Calculated properties

compound  symmetry  system  method  result
TiAl<sub>2</sub>Cl<sub>8</sub>  No. 15  neutral Vac<sub>Al</sub> center, 44-atom host supercell  HSE06+D3(BJ)  calculated ε(lowest unoccupied) − ε(highest occupied) 1.347 eV; net μ<sub>spin</sub> per cell 5 μ_B; maximum local spin moment 1.639 μ_B
Mg3In2O6  R3m  Pb substituting for In (5-fold site), 1 in 6  B3LYP  calculated ε(lowest unoccupied) − ε(highest occupied) 0.000 eV